Calculations on Si occupying one C site near the interface between (1-100)-oriented 4H-SiC and its SiO2 overlayer (a-SiO2 side, 0.2 Å from interface 2, local coordination 1 O + 3 Si) with HSE06 (remark: one site in one model; its depth differs with its charge; this method missed its lab check) yield a U_eff = E(q+1) + E(q−1) − 2E(q) at q = +1 of 0.47 eV and a U_eff = E(q+1) + E(q−1) − 2E(q) at q = 0 of 2.93 eV.